Calculated properties

DD-RSH-CAM predicts that interstitial H in Bi6ZnO7(PO4)2 (space group C2) has an E(+/-) - E_VBM of 4.02 eV and an E_CBM - E(+/-) of 0.96 eV.

r2SCAN with HSE06 band edges gives an oxygen vacancy defect in Ba3BO3As (space group P63/mmc, no. 194) (remark: further charges may be stable) an E(2+/+) - E_VBM of 0.14 eV, an E_CBM - E(2+/+) of 2.15 eV, an E(+/0) - E_VBM of 0.83 eV and an E_CBM - E(+/0) of 1.46 eV.